Task: estimate the r²SCAN result for an O atom (bonded to 3 In and 1 Zn at 1.91 to 2.37 Å) in amorphous oxide of In and Zn in the atomic ratio 2:1 (quenched structure 8, no defects) (remark: such values missed their lab check; a learned potential made the glass).
Answer: quadrupole coupling C_Q of ¹⁷O 2.82 MHz and field-gradient asymmetry η 0.43

Q: What does LAK on r2SCAN geometries give for an O atom (bonded to 4 Zn; 3.19 Å from the defect) at an O vacancy holding one H (charge +1; as H on metal; the missing O was bonded to 1 In and 2 Zn; nearest metals Zn at 1.7 Å, Zn at 1.9 Å, In at 2.2 Å, Zn at 3.3 Å and Zn at 3.5 Å) in amorphous In-Zn oxide (In:Zn = 1:1) (remark: such values missed their lab check; a learned potential made the glass)?
A: The quadrupole coupling C_Q of ¹⁷O is -2.30 MHz.

Q: What does r²SCAN give for an O atom (bonded to 3 Ga; 3.73 Å from the defect) at interstitial H (charge -1; as H on metal; nearest metals Ga at 1.6 Å, Ga at 2.0 Å, Ga at 3.1 Å, Ga at 3.6 Å and Ga at 3.6 Å) in a-Ga2O3 (remark: such values missed their lab check; a learned potential made the glass; usually not the lowest form at this charge)?
A: The quadrupole coupling C_Q of ¹⁷O is 6.25 MHz and the field-gradient asymmetry η is 0.24.

Task: estimate the HSE06 on r2SCAN geometries result for an O atom (bonded to 4 In; 2.62 Å from the defect) at an O vacancy holding one H (charge +1; as H on metal; the missing O was bonded to 4 In; nearest metals In at 2.2 Å, In at 2.3 Å, In at 2.3 Å, In at 2.6 Å and In at 3.9 Å) in a-In2O3 (remark: such values missed their lab check; a learned potential made the glass).
Answer: quadrupole coupling C_Q of ¹⁷O -2.68 MHz

Task: estimate the HSE06 on r2SCAN geometries result for an O atom (bonded to 2 In and 1 Ga at 1.83 to 2.16 Å) in amorphous In-Ga oxide (In:Ga = 2:1) (defect-free, quenched sample 5) (remark: such values missed their lab check; a learned potential made the glass).
Answer: quadrupole coupling C_Q of ¹⁷O 5.56 MHz

Q: What does r²SCAN give for an O atom (bonded to 2 In, 1 Ga and 1 Zn; to 1 In, 1 Ga and 1 Zn without the defect; 3.01 Å from the defect) at an O vacancy holding one H (charge -1; as H on metal; the missing O was bonded to 1 In, 1 Ga and 2 Zn; nearest metals Zn at 1.8 Å, Zn at 1.9 Å, Ga at 2.1 Å, In at 2.4 Å and In at 3.4 Å) in a-InGaZnO (In:Ga:Zn = 2:3:1) (remark: such values missed their lab check; a learned potential made the glass; metals trap two of the electrons, and in HSE06 such forms are almost never as stable as charge +1; the sign means little, as η is near 1)?
A: The quadrupole coupling C_Q of ¹⁷O is 3.59 MHz and the field-gradient asymmetry η is 0.92.

Task: estimate the HSE06 on r2SCAN geometries result for an O atom (bonded to 1 Ga and 2 Zn; 3.80 Å from the defect) at interstitial H (charge +1; as a hydroxyl; nearest metals Zn at 2.4 Å, Zn at 2.4 Å, Zn at 2.6 Å, Ga at 2.7 Å and Zn at 2.7 Å) in amorphous oxide of Ga and Zn in the atomic ratio 1:1 (remark: such values missed their lab check; a learned potential made the glass; includes a lasting rearrangement of the glass).
Answer: quadrupole coupling C_Q of ¹⁷O 4.90 MHz

Q: What does r²SCAN give for an O atom (bonded to 4 In at 2.08 to 2.50 Å) in amorphous oxide of In and Zn in the atomic ratio 5:1 (quenched structure 6, no defects) (remark: such values missed their lab check; a learned potential made the glass)?
A: The quadrupole coupling C_Q of ¹⁷O is 3.47 MHz and the field-gradient asymmetry η is 0.76.

Q: What does LAK on r2SCAN geometries give for an O atom (bonded to 4 Ga; to 3 Ga without the defect; 3.36 Å from the defect) at interstitial H (charge -1; as a hydroxyl; nearest metals Zn at 2.2 Å, Ga at 2.6 Å, Ga at 2.7 Å, Ga at 2.8 Å and Ga at 2.9 Å) in amorphous oxide of Ga and Zn in the atomic ratio 5:1 (remark: such values missed their lab check; a learned potential made the glass; metals trap two of the electrons; includes a lasting rearrangement of the glass)?
A: The quadrupole coupling C_Q of ¹⁷O is -2.93 MHz.

Task: estimate the HSE06 on r2SCAN geometries result for an O atom (bonded to 3 In and 1 Ga at 1.97 to 2.40 Å) in amorphous oxide of In and Ga in the atomic ratio 1:1 (quenched structure 8, no defects) (remark: such values missed their lab check; a learned potential made the glass).
Answer: quadrupole coupling C_Q of ¹⁷O 4.52 MHz

Q: What does r²SCAN give for an O atom (bonded to 3 In; 2.84 Å from the defect) at an O vacancy (charge +2; the missing O was bonded to 4 In; nearest metals In at 2.1 Å, In at 2.2 Å, In at 2.5 Å, In at 2.6 Å and Zn at 3.4 Å) in a-InGaZnO (In:Ga:Zn = 10:1:1) (remark: such values missed their lab check; a learned potential made the glass)?
A: The quadrupole coupling C_Q of ¹⁷O is 5.31 MHz and the field-gradient asymmetry η is 0.24.

Task: estimate the r²SCAN result for an O atom (bonded to 1 In and 2 Zn; to 2 In and 2 Zn without the defect; 3.56 Å from the defect) at an O vacancy holding one H (charge -1; as H on metal; the missing O was bonded to 2 In and 2 Zn; nearest metals Zn at 1.7 Å, Zn at 2.0 Å, In at 2.1 Å, In at 2.1 Å and In at 3.1 Å) in a-InGaZnO (In:Ga:Zn = 1:1:2) (remark: such values missed their lab check; a learned potential made the glass; it may ionize in a larger cell; metals trap two of the electrons, and in HSE06 such forms are almost never as stable as charge +1).
Answer: quadrupole coupling C_Q of ¹⁷O -3.85 MHz and field-gradient asymmetry η 0.47